Simulation summary

1. orthorhombic Hg₄SSe₃ (Pmmm): DFT-HSE06 calculated E_g 0.00 eV
2. orthorhombic GdPdZn₂Al (Imm2): DFT-PBEsol ΔE_f -0.54 eV atom⁻¹
3. orthorhombic CuInSb (Fmmm): MACE-MPA-0 (machine-learned potential) (remark: without LO-TO splitting) ω_max(Γ) 126 1/cm
4. trigonal CsLiNiF₆ (P312): DD-RSH-CAM calculated E_g 8.33 eV
5. orthorhombic Zr₃In (Pmmm): WC electronic density of states near the Fermi level (within about 0.2 eV) 1.167 states/eV per atom
6. monoclinic Rb₂BaThS₄ (P2/m): r²SCAN+D3(BJ)-ATM+SOC ΔE_f -2.13 eV atom⁻¹
7. orthorhombic B₃NP₂ (Imm2), under uniaxial strain of +1.5% in the [010] direction: GFN1-xTB (tight binding) atomic volume 9.8 A^3/atom
8. cubic LiTiPdGa (F4̄3m): DFT (LDA) electron band mass 2.46 m₀